DFT results

| formula | symmetry | case | functional | remark | theoretical band gap [eV] | measured |
|---|---|---|---|---|---|---|
| Ag$_2$VPO$_6$ | No. 12 | at 4 GPa | DD-RSH-CAM+SOC | - | 4.51 | - |
| V$_6$CuNi | No. 200 | - | r2SCAN | - | 0.00 | - |
| Zr$_2$CN | No. 156 | in the Ti$_2$CN lattice | HSE06 | - | 0.00 | - |
| Ag$_2$In$_2$TeSe$_3$ | No. 5 | - | evGW0@r2SCAN | - | 0.75 | - |
| BaMnGa$_2$Ge | No. 123 | +1.2% (100) biaxial strain | WC | - | 0.00 | - |
| chalcopyrite-ordered InGaAs$_2$ | - | - | HSE06 | - | 0.74 | Ga0.5In0.5As (alloy): band gap = 0.8 eV (polycrystal, 100 K, direct, n = 5e16 to 2.5e18 cm-3, photoconductivity) |
| LiTlS | P3m1 | - | r2SCAN | doubtful: the k-points may have missed a band edge, or a crossing of bands | 1.68 | - |
| wurtzite aluminum nitride | - | biaxially strained by -2.25% in the (11-20) plane, cell otherwise fixed | revTPSS | - | 4.43 | unstrained AlN (2H, P63mc): band gap = 6.2 eV (300 K) |
| Mg$_2$ZnAs$_2$ | No. 156 | - | vdW-DF-cx | - | 0.63 | - |
| AuAsTe$_4$ | No. 12 | uniaxial [100] strain of -1.5% | WC | - | 0.00 | - |
| CsGaSe$_2$-mC16 | - | in the CsAlSe$_2$ lattice | optB88-vdW | - | 2.41 | - |
| Sb$_3$AlPAs$_3$ | No. 160 | - | HSE06 | - | 0.00 | - |
| Ti2Pd2NiCuZn2 | P-4m2 | - | HSEsol+SOC | - | 0.00 | - |
| La$_3$RuSb | No. 221 | - | PBEsol | - | 0.00 | - |
| ScCu$_2$Al$_3$ | No. 191 | - | AM05 | - | 0.00 | - |
| Hf$_2$ZrTiO$_8$ | No. 44 | - | HSE06 | - | 4.23 | - |